compound	space group	system	theory	remark	result
AlGa2O6Sc	R3	-	MACE-MPA-0+D3(BJ) (machine-learned potential)	-	B0 202 GPa
HfN	P63/mmc	at 5 GPa	DFT (PBE)	-	average DOS within approximately ±0.2 eV of the Fermi level 0.249 states/eV per atom
Ir2O5Pb2	P4/mmm	-	PW91	-	average DOS within approximately ±0.2 eV of the Fermi level 0.668 states/eV per atom
BiInSe3	-	2D sheet	PBE+D4	-	calculated smallest direct gap 1.537 eV
AlN5Sc4	I4/mmm	-	SevenNet-0 (machine-learned potential)	-	lowest zone-centre optic mode frequency (negative when imaginary) -151.2 cm-1
Fe2W	P63/mmc	-	DFT (PBEsol)	doubtful	average DOS within approximately ±0.4 eV of the Fermi level 1.127 states/eV per atom; degree of spin polarisation around EF 8.20 %; maximum local spin moment 1.169 μ_B
C2Ge4Si3Sn3	Pmm2	+1% biaxial strain in the (100) plane	DFT (PBEsol)	-	volume per atom 20.1 Å^3/atom
In2SSe	P6_3mc	-	PBE+D3(BJ)	-	effective mass of electrons 0.11 m0
AuInCl4	C2/m	at 1 GPa	PET-OMat-S+D3(BJ) (machine-learned potential)	-	volume per atom 24.5 Å^3/atom
Au2SnTe3	Imm2	-	DFT (PBEsol)	-	average DOS within approximately ±0.2 eV of the Fermi level 0.249 states/eV per atom
BaO6Ru2Sr	Imm2	at 10 GPa	MACE-MPA-0 (machine-learned potential)	-	volume per atom 12.3 Å^3/atom
HfPtSi	F-43m	-	PET-OMAD-S+D3(BJ) (machine-learned potential)	-	lowest zone-centre optic mode frequency (negative when imaginary) 191.5 cm-1